Formula; Symmetry; Method; Result; experimental value
RaSrY4O8; Pmc21; r2SCAN; "average QTAIM atomic volume of Ra 24.6 Å3; average QTAIM atomic volume of Sr 16.9 Å3; average QTAIM atomic volume of Y 12.6 Å3; average QTAIM atomic volume of O 15.5 Å3"; -
Ag2Zn(CO3)2; C2/m; r2SCAN; splitting of the top two valence bands 0.03 eV; -
HfFe4Ge6; I-42m; r2SCAN; magnetization M 0.00 μB/atom; -
calcium hydroxide; P-3m1; r2SCAN+rVV10 shifted to the HSE06 gap; "no(589 nm) 1.61; real part of the refractive index for E ∥ c at 589 nm 1.59"; refractive index 1.574 (trigonal, single crystal, at 589 nm, in the basal plane), refractive index 1.545 (hexagonal, at 589 nm, along c, 298 K)